Computed values

With DD-r2SCAN, we obtain for a defect pair of an Al dopant on a Hf site and H at an interstitial site in monoclinic hafnium oxide (net magnetization 1 μB (q = -1), 0 μB (q = -2), metastable geometry for q = -2) (remark: one charge is never the lowest (negative U); a lower electronic state was found; depends on the cell's size; the host also self-traps holes; such values missed their lab check) a photoluminescence linewidth at 0 K for recombination of a valence-band hole with the defect in charge state -2 of 0.50 eV.